Simulation summary

Crystal & Case & Functional & Remark & Quadrupole coupling C_Q of ¹⁷O [MHz] & Field-gradient asymmetry η \\
\hline
a-InGaZnO (In:Ga:Zn = 2:2:1) & O atom (bonded to 3 In and 1 Zn; 3.20 Å from the defect) at interstitial H (charge -1; as H on metal; nearest metals Zn at 1.6 Å, In at 2.0 Å, In at 3.3 Å, Ga at 3.4 Å and In at 3.6 Å) & r2SCAN & such values missed their lab check; a learned potential made the glass; usually not the lowest form at this charge; includes a lasting rearrangement of the glass & -1.68 & 0.76 \\
amorphous ternary oxide containing indium and gallium in a mole ratio of 1 to 2 & O atom (bonded to 1 In and 2 Ga; to 2 In and 2 Ga without the defect; 2.85 Å from the defect) at interstitial H (charge -1; as a hydroxyl; nearest metals In at 2.6 Å, In at 2.7 Å, Ga at 2.9 Å, Ga at 3.0 Å and Ga at 3.2 Å) & r2SCAN & such values missed their lab check; a learned potential made the glass; metals trap two of the electrons, and in HSE06 such forms are almost never as stable as charge +1; includes a lasting rearrangement of the glass & 4.62 & 0.76 \\